DFT results

| Compound | Symmetry | Case | Method | Remark | Ionization potential (IP) [eV] |
|---|---|---|---|---|---|
| CeSiO4 | #141 | (110) face, slab thickness = 9.9 Å | r²SCAN | - | 7.66 |
| NbNa3Se4 | #217 | (001) face, slab thickness = 18.4 Å | PBEsol | - | 5.67 |
| Ba2SrSb2 | P-3m1 | (10-11) surface, 12.3 Å film | HSE06 | - | 2.90 |
| RhKTe2 | #160 | (11-20) face, slab thickness = 6.1 Å | HSE06 | - | 3.65 |
| NaO2Br | #14 | (010) face, slab thickness = 11.3 Å | r²SCAN | - | 4.88 |
| ordered Ga0.5Al0.5N | #33 | (010) face, slab thickness = 15.7 Å | TASK | - | 5.92 |
| CdCl2 | #166 | atomically thin sheet, 1L | LDA | - | 8.12 |
| PbO2 | #62 | (001) face, slab thickness = 5.6 Å | BEEF-vdW | - | 7.50 |
| CuMg4O5 | #139 | (110) face, slab thickness = 4.2 Å | r²SCAN | - | 4.51 |
| CaMg2P2O8 | P-3 | (10-11) surface, 3.8 Å film | AM05 | - | 6.93 |
| CaFeO2Cl | C2/m | (100) surface, 9.4 Å film | HSE03 | not the ground state; doubtful: this k-mesh is coarse for a metal | 6.67 |
| ordered Cd0.5Hg0.5Te | #156 | (11-20) face, slab thickness = 4.6 Å | r²SCAN | - | 5.55 |
| Ge3C2 | #44 | (110) face, slab thickness = 11.4 Å | LDA | - | 4.61 |
| Cd2KF5 | #71 | (100) face, slab thickness = 8.7 Å | r2SCAN+D3(BJ)-ATM | - | 7.16 |
| ordered In0.8Al0.2P0.2As0.8 | #119 | (100) face, slab thickness = 8.4 Å | r²SCAN | - | 5.25 |
| ordered In0.5Ga0.5Se | #51 | atomically thin sheet, 2-layer slab | LDA | - | 5.78 |